First-principles data

According to r2SCAN+rVV10, WF6 adsorbed on bare Pt(111) (coverage 0.94 per nm², intact) (remark: the program warned about an electronic state) has a shortest non-bonded adsorbate F to surface Pt distance of 2.92 Å and a maximum adsorption-induced W–F bond length change of 0.010 Å.